crystal; theory; remark; insulator density [g/cm³]; insulator's optical permittivity
amorphous Sn₀.₆Si₀.₄O₂ gate dielectric on 4H-SiC; DFT-r2SCAN; a learned potential made the glass; 4.231; 2.937
amorphous Si₀.₆Zr₀.₄O₂ gate dielectric on 4H-SiC; DFT-r2SCAN; a learned potential made the glass; 3.211; 2.837
amorphous Al0.5B0.5O0.91N0.39 on 4H-SiC; DFT-r2SCAN; a learned potential made the glass; 2.321; 2.659
amorphous Ta0.9Lu0.1O2.4 on GaN; DFT-r2SCAN; a learned potential made the glass; 7.033; 3.864
amorphous Si₀.₆Al₀.₄O₁.₈ gate dielectric on 1L-WSe₂; DFT-r2SCAN; "a learned potential made the glass; this method failed its lab check"; 2.327; 2.228
amorphous P1O2.14N0.24 on monolayer WS2; DFT-r2SCAN; "a learned potential made the glass; this method failed its lab check"; 1.888; 2.033
amorphous Mg₀.₇In₀.₃O₁.₁₅ gate dielectric on 4H-SiC; DFT-r2SCAN; a learned potential made the glass; 4.306; 3.421
amorphous Hf₀.₆Sc₀.₄O₁.₃₁N₀.₃₃ gate dielectric on GaN; DFT-r2SCAN; a learned potential made the glass; 7.274; 4.749
amorphous Ti0.6Mg0.4O1.6 on 4H-SiC; DFT-r2SCAN; a learned potential made the glass; 3.308; 4.032
amorphous Ge₀.₇Ti₀.₃O₂ gate dielectric on 4H-SiC; DFT-r2SCAN; a learned potential made the glass; 3.345; 2.861
amorphous B₀.₆Nb₀.₄O₁.₉ gate dielectric on InGaSb₂; DFT-r2SCAN; "a learned potential made the glass; this method failed its lab check"; 2.667; 2.859
amorphous Al0.6Hf0.4O1.24N0.31 on GaN; DFT-r2SCAN; a learned potential made the glass; 5.978; 3.709
amorphous Al₀.₇Ti₀.₃ON₀.₄₃ gate dielectric on GaN; DFT-r2SCAN; a learned potential made the glass; 3.211; 4.090
amorphous Si0.6Mg0.4O1.16N0.29 on monolayer MoS2; DFT-r2SCAN; "a learned potential made the glass; this method failed its lab check"; 2.571; 2.610
amorphous Si₀.₆Hf₀.₄O₁.₇₁N₀.₁₉ gate dielectric on Si₃Ge; DFT-r2SCAN; "a learned potential made the glass; this method failed its lab check"; 4.622; 2.876
amorphous Hf₀.₉Al₀.₁O₁.₉₅ gate dielectric on Si; DFT-r2SCAN; "a learned potential made the glass; this method failed its lab check"; 8.418; 3.997